SiH₃N(C(CH₃)(NCH₃))(CH₃) on the Ni-terminated δ-Ni₂Si(100) surface (b < a < c) by detailed balance with unit sticking on r2SCAN+rVV10//rev-vdW-DF2 (remark: the same calculation in rev-vdW-DF2 missed its lab check on binding energies; some starts fell apart, so it may be short-lived) → log10 of the desorption rate constant in s⁻¹ (200 °C) -14.3, log10 of the desorption rate constant in s⁻¹ (300 °C) -8.3, log10 of the desorption rate constant in s⁻¹ (400 °C) -4.2
ScI₃ on Al/Sc-terminated Al₃Sc(111) by detailed balance with unit sticking on optB88-vdW//rev-vdW-DF2 (remark: the same calculation in rev-vdW-DF2 missed its lab check on binding energies) → log10 of the desorption rate constant in s⁻¹ (200 °C) -20.2, log10 of the desorption rate constant in s⁻¹ (300 °C) -13.7, log10 of the desorption rate constant in s⁻¹ (400 °C) -9.1
HCl on Al/Ni-terminated NiAl(110) by detailed balance with unit sticking on r2SCAN+rVV10//rev-vdW-DF2 (remark: the same calculation in rev-vdW-DF2 missed its lab check on binding energies) → log10 of the desorption rate constant in s⁻¹ (200 °C) 11.6, log10 of the desorption rate constant in s⁻¹ (300 °C) 11.9, log10 of the desorption rate constant in s⁻¹ (400 °C) 12.1
SiI₄ surface species on a Mo₅Si₃(110) slab with silicon termination by detailed balance with unit sticking on optB88-vdW//rev-vdW-DF2 (remark: the same calculation in rev-vdW-DF2 missed its lab check on binding energies) → log10 of the desorption rate constant in s⁻¹ (200 °C) -10.4, log10 of the desorption rate constant in s⁻¹ (300 °C) -5.6, log10 of the desorption rate constant in s⁻¹ (400 °C) -2.3